FrNbOBr4 (C2), neutral francium monovacancy, 35-atom simulation cell, with respect to the elemental phases
functional: vdW-DF-cx
remark: doubtful: it includes the strain energy of another functional's geometry
energy of formation: 4.57 eV

K2NiF4-type C2S (001) surface, 5.8 Å thick layer
functional: DFT (LDA)
VBM depth below vacuum: 4.30 eV

ordered Mg0.5Hg0.5Se (100) surface (Pna2_1), 11.1 Å thick layer
functional: r2SCAN+D3(BJ)-ATM+SOC
remark: doubtful: it includes the strain energy of another functional's geometry
E_surf: 0.40 J m-2

NpAu2Ge2 (Fmmm)
functional: DFT-PBEsol
remark: not the ground state
a: 5.968 Å
unit-cell parameter b: 5.979 Å
c: 10.75 Å
density ρ: 13.44 g/cm³
average distance from each atom to its closest neighbor: 2.633 Å
mean bond length at the Np site for 16-fold coordination: 3.318 Å

ordered Sc3In0.5Ga0.5 (P4/mmm), tantalum dopant on a scandium site (next to 4 In and 8 Sc), 1 in every 24 substituted
functional: PET-MAD-S 1.6 (machine-learned potential)
substitutional energy: 1.02 eV

Cs2IrCl4Br2 (I4/mmm), (100) surface, 3.7 Å film
functional: r2SCAN+SOC
remark: doubtful
VBM depth below vacuum: 6.25 eV

Mg2Ti3AlS8 (R-3m), silver dopant on a magnesium site, 1 in every 4 substituted
functional: DFT (r2SCAN)
substitutional energy: 2.14 eV

Rb2PdH2 (001) surface (I4/mmm), 12.7 Å thick layer
functional: HSE06+BSE
binding energy Eb of the lowest-energy direct exciton: 0.643 eV
first bright exciton energy EX: 1.151 eV

ordered PdGeS2Te0.5Se0.5 (Cm)
functional: r2SCAN+rVV10
mean bond length at the Se site for 3-fold coordination: 2.424 Å
mean bond length at the Te site for 3-fold coordination: 2.580 Å

CaMg2AsSb (P3m1), (11-20) surface, 9.0 Å film
functional: HSEsol
VBM depth below vacuum: 4.73 eV

ZrV4Ru5 (P4/mmm), (110) surface, 4.2 Å film
functional: hybrid DFT (HSE06)
remark: doubtful: it includes the strain energy of another functional's geometry
E_surf: 2.52 J m-2

Ru2NiCu (P4/mmm), manganese dopant on a copper site, 1 in every 9 substituted
functional: r2SCAN+rVV10
remark: doubtful: the cells may be in different spin or electronic states, so their differences needn't come from the stated change
substitutional energy: -1.06 eV

Pd7CuP2 (I4/mmm)
functional: BEEF-vdW
computed energy gap: 0.00 eV

Ni5Cu6 (100) surface (C2/m), 12.2 Å thick layer
functional: r2SCAN+rVV10
computed energy gap: 0.00 eV

HfNi7Mn8 (Cmmm), intermediate pair
functional: DFT (r2SCAN)
total magnetic moment per cell: 69.72 μB
largest atomic spin magnetic moment: 3.851 μB

PtTe (101) surface (P4_2/mmc), 13.6 Å thick layer
functional: DFT-PBEsol
work function: 4.78 eV

TiTaO4 (010) surface (P2/c), 5.6 Å thick layer
functional: r2SCAN+D3(BJ)-ATM
computed energy gap: 0.42 eV

C15 TiCo2 (Fd-3m), rhodium dopant on a titanium site, 1 in every 8 substituted
functional: hybrid DFT (HSE06)
remark: doubtful: it includes the strain energy of another functional's geometry
substitutional energy: -0.25 eV

Ta3In (Pm-3n), neutral tantalum monovacancy, 32-atom cell, Ta-rich growth conditions
functional: SOGGA11
remark: doubtful: it includes the strain energy of another functional's geometry
energy of formation: 1.15 eV

Sc4RuCu2Ga (10-10) surface (R-3m), 5.3 Å thick layer
functional: hybrid DFT (HSE06)
remark: doubtful: it includes the strain energy of another functional's geometry
E_surf: 1.66 J m-2

Bi5S7 (C2/m), neutral S vacancy (site 2 of 4), 36-atom cell
functional: BEEF-vdW
electronic DOS in a window of about ±0.4 eV centered on the Fermi energy: 0.127 states/eV per atom

wolframite indium tantalate, aluminum dopant on an indium site, 1 in every 8 substituted
functional: r2SCANh
computed maximum gap around the Fermi energy: 5.154 eV
computed energy separation between the highest filled and lowest empty states: 5.154 eV

BaCrSeO6 (C2), neutral native oxygen interstitial, calculated in a cell of 27 atoms
functional: MS0
total magnetic moment per cell: 6.001 μB
largest atomic spin magnetic moment: 1.996 μB

Zr4Sn (Imma), Y substituting for Zr (11-fold site), 12.5% Y
functional: r2SCAN+D3(BJ)
electronic DOS in a window of about ±0.4 eV centered on the Fermi energy: 1.036 states/eV per atom

BaPd3Ga4 (P4/mmm), aluminum dopant on a gallium site, 1 in every 16 substituted
functional: hybrid DFT (HSE06)
electronic DOS in a window of about ±0.4 eV centered on the Fermi energy: 0.362 states/eV per atom

MoVPt2Se8 (P2), sheet, 1 layer
functional: rVV10
cleaving energy: 0.48 J m-2

Ti3Pt2PdZn2Al (Amm2), manganese dopant on a titanium site (site 1 of 2), 11.1% Mn-doped
functional: DFT (r2SCAN)
remark: doubtful: the cells may be in different spin or electronic states, so their differences needn't come from the stated change
a: 2.837 Å
unit-cell parameter b: 12.86 Å
c: 7.419 Å
⟨dNN⟩ (dopant site, 13-fold coordination): 2.824 Å
relative change in volume per atom: 0.271 %

Hf2TaRu (P4/mmm), zirconium dopant on a hafnium site, 1 in every 16 substituted
functional: DFT-PBEsol
electronic DOS in a window of about ±0.4 eV centered on the Fermi energy: 0.880 states/eV per atom

Y3Pd4Ga4 (C2/m), neutral Pd vacancy (6-fold site), 33-atom cell, from the pure elements
functional: hybrid DFT (HSE06)
remark: doubtful: it includes the strain energy of another functional's geometry
energy of formation: 2.33 eV

LaAg2Al3 (P6/mmm), yttrium dopant on a lanthanum site, 1 in every 9 substituted
functional: DFT (r2SCAN)
substitutional energy: 0.36 eV

ordered Ga0.2Al0.8P0.4As0.6 (100) surface (I-4m2), 4.0 Å thick layer
functional: DFT (r2SCAN)
conduction band minimum below the vacuum level: 3.52 eV

Hf3Co6B3SiGe2 (Fmm2)
functional: DFT (r2SCAN)
formation energy per atom: -0.52 eV/atom